| compound | space group | functional | frequency of the lowest Γ-point optical mode (negative values denote imaginary frequencies) [1/cm] |
|---|---|---|---|
| AgSbS2 | P4mm | r2SCAN meta-GGA | -86.92 |